Zr2CoCuGe2 (space group Pmc2_1) was studied in DFT (r2SCAN), where its magnetization M equals 0.00 μ_B/atom.
Within hybrid DFT (HSE06), orthorhombic perovskite calcium zirconate is found to have a calculated Eg^dir of 5.64 eV and a calculated Eg^SOC of 5.63 eV.
Within DFT (r2SCAN), a (40-1)-oriented NiZr2S4 surface (space group C2/m) is found to have a specific surface energy of 0.47 J/m².
Within DFT (r2SCAN), Bi3SbS6 (space group P2_1/m) is found to have a magnetization M of 0.00 μ_B/atom.